DFT results

* AlCd4Hf5 (P4/mmm), (001) in-plane biaxial strain of +0.5%: HSE volume per atom 20.7 Å3/atom
* Cd2CuS4Sn (Imm2): rev-vdW-DF2 DOS near EF (about ±0.2 eV) 0.329 states/eV per atom
* MnFeNi4Ga2 (P4/mmm): r²SCAN volume per atom 11.8 Å3/atom
* tetragonal F4LiLu, initial structure: I41/a: HSE06@PBE calculated bandgap energy 10.29 eV [observed: band gap 10.4 eV (scheelite, single crystal)]